The reaction [C2H3O2]* + HfCp(OMe)3 → OMe* + [C2H3O2]Hf(C5H5)(OMe)2* (HfCp(OMe)3 = (cyclopentadienyl)trimethoxohafnium) at a full inhibitor layer of acetic acid (bound by AcOH + OH* → C2H3O2* + H2O; 6.7 per nm²), less one molecule per cell, on amorphous HfO$_2$ surface bearing 6.7 OH groups per nm² (in-plane cell area 1.19 nm², pressure of the gas 10 Pa) was studied in transition-state theory on optB88-vdW//r²SCAN+rVV10 (remark: not checked against measurements; a higher saddle may lie on the way; an unconfirmed saddle; one patch of a glass that a learned potential made; with estimated vibrations), where its log10 of the rate constant of the reaction from the adsorbed state in s⁻¹ (250 °C) equals -4.0.